- tetragonal SrCa3Zr4O12 (P-42m): GGA-PBEsol (remark: doubtful: the cell and its end members may not have kept one structure) mixing enthalpy with respect to I4/mcm SrZrO3 and I4/mcm CaZrO3 1.836 meV per atom
- tetragonal SrCaZr2O6 (I-42m): r²SCAN mixing enthalpy with respect to I4/mcm SrZrO3 and I4/mcm CaZrO3 -0.412 meV per atom
- tetragonal Sr3CaZr4O12 (P-42m): vdW-DF-C09 (remark: doubtful: it includes the strain energy of another functional's geometry) mixing enthalpy with respect to I4/mcm SrZrO3 and I4/mcm CaZrO3 2.337 meV per atom